According to r2SCAN meta-GGA, the (211) surface of TiTa3N4 (Pm-3m) (ending in Ta2N (out of Ta2N2) over TiTaN2) has an electron work function of 4.29 eV.
At the r2SCAN meta-GGA level, the (111) surface of HoS (Fm-3m) (ending in S over Ho) shows an electron work function of 5.18 eV.
At the r2SCAN meta-GGA level, the (100) surface of V7S8 (P-1) (ending in 2 S over 4 V, 2 S, 2 S and V) shows an electron work function of 4.57 eV.
At the r2SCAN meta-GGA level, the (0001) surface plane of Ag3NSeO3 (No. 161) (terminated by a half-occupied layer of Ag, with 3 O beneath) shows an electron work function of 5.94 eV.
According to r2SCAN meta-GGA, the (001) surface of ZrAu3 (Pmmn) (ending in 2 Au over ZrAu) has an electron work function of 4.57 eV.
At the r2SCAN meta-GGA level, the (010) surface plane of BiFeOTe2 (No. 1) (Te-terminated, with Te and 2 Fe beneath) shows an electron work function of 4.93 eV.
At the r2SCAN meta-GGA level, the (001) surface plane of Nb2NiP (No. 11) (Nb-terminated, with P beneath) shows an electron work function of 3.05 eV.
At the r2SCAN meta-GGA level, the (001) surface plane of MoCr2MnAl2 (No. 99) (Al-terminated, with Mo beneath) shows an electron work function of 3.21 eV.
At the r2SCAN meta-GGA level, the (110) surface plane of Ni5Pt (No. 12) (terminated by a half-occupied layer of Ni, with Ni, Ni and Pt beneath) shows an electron work function of 4.47 eV.
According to r2SCAN meta-GGA, the (100) surface plane of FePSe (No. 14) (Se-terminated, with Fe beneath) has an electron work function of 4.88 eV.
At the r2SCAN meta-GGA level, the (100) surface of La2PdPt (Amm2) (ending in LaPd over LaPt) shows an electron work function of 3.09 eV.
At the r2SCAN meta-GGA level, the (100) surface plane of NdNi4Cd (No. 216) (Cd-terminated, with 2 Ni beneath) shows an electron work function of 4.24 eV.
At the r2SCAN meta-GGA level, the (10-10) surface plane of Zr3CoNiPdAl3 (No. 174) (NiAl-terminated, with Zr beneath) shows an electron work function of 4.26 eV.
According to r2SCAN meta-GGA, the (10-11) surface plane of scandium monotelluride (ScTe) (No. 194) (Sc-terminated, with Te beneath) has an electron work function of 2.79 eV.
At the r2SCAN meta-GGA level, the (10-11) surface plane of Y2RhSi3 (No. 194) (Rh-terminated, with 3 Si and 4 Y beneath) shows an electron work function of 3.80 eV.
At the r2SCAN meta-GGA level, the (010) surface plane of Y3Ga5 (No. 62) (Ga-terminated, with Y beneath) shows an electron work function of 3.86 eV.
According to r2SCAN meta-GGA, the (100) surface plane of Y5Ir2In4 (No. 55) (Y-terminated, with In beneath) has an electron work function of 3.30 eV.
According to r2SCAN meta-GGA, the (110) surface plane of GdFe4Al8 (No. 139) (terminated by 2 Fe, with 2 Al beneath) has an electron work function of 3.95 eV.
At the r2SCAN meta-GGA level, the (001) surface plane of ZrAl3-type Pd3In (No. 139) (terminated by 2 Pd, with PdIn beneath) shows an electron work function of 4.81 eV.
At the r2SCAN meta-GGA level, the (11-20) surface of Fe6Al2B (P-62m) (ending in Fe over 2 Fe) shows an electron work function of 4.58 eV.
At the r2SCAN meta-GGA level, the (11-20) surface plane of Hf6NiSb2 (No. 189) (Hf-terminated, with 2 Hf beneath) shows an electron work function of 4.00 eV.
According to r2SCAN meta-GGA, the (001) surface of La9Ru4In5 (I4/mmm) (ending in 4 La over LaRu4In5) has an electron work function of 2.26 eV.
According to r²SCAN+rVV10, the (100) surface of LaBi (Fm-3m) (ending in LaBi over LaBi) has an electron work function of 3.80 eV.
At the r²SCAN+rVV10 level, the (110) surface plane of BaSb3 (No. 12) (Sb-terminated, with Ba beneath) shows an electron work function of 3.60 eV.